DFT results

## cubic GaIrTiMg (space group F-43m, no. 216), at 600 kelvin
r2SCAN meta-GGA results
cubic forces at classical thermal displacements percent of harmonic: 18
four phonon percent of heat carrying phonons scattering: 9
tunnelling percent of conductivity: 6

## tetragonal TiBaN2 (space group P4/nmm, no. 129), at 300 kelvin
r2SCAN meta-GGA results
lattice thermal conductivity (a): 10 W/(m K)
lattice thermal conductivity (b): 10 W/(m K)
lattice thermal conductivity (c): 7.0 W/(m K)

## orthorhombic Ga2CaS4 (space group Fddd, no. 70), at 600 kelvin
r2SCAN meta-GGA results
median free path (heat carriers): 18 nm
median speed (heat carriers): 2.8 km/s
median lifetime (heat carriers): 5.5 ps

## orthorhombic Nb2LaRbO7 (space group Imma, no. 74), electrons in the conduction band
HSE06 with spin–orbit coupling results
Seebeck coefficient at 600 K (doping 1e+18 per cm³): -604 μV/K
Seebeck coefficient at 600 K (doping 1e+19 per cm³): -406 μV/K
Seebeck coefficient at 600 K (doping 1e+20 per cm³): -209 μV/K
Seebeck coefficient at 600 K (doping 1e+21 per cm³): -43 μV/K